DFT results

Q: What does GGA-PBEsol give for tetragonal Hf3Si in I4/mmm?
A: The volume is 19.1 Å³/atom.

Task: estimate the SevenNet-0+D3(BJ) (machine-learned potential) result for trigonal SnPtS4 in P-3m1 (at 2 GPa).
Answer: volume 19.0 Å³/atom

Q: What does LAK give for tetragonal Li2MgCdP2 in P-4m2?
A: The volume is 18.8 Å³/atom.

Q: What does HSE06 give for Zr4AuAlN2 in P-6m2?
A: The volume is 16.3 Å³/atom.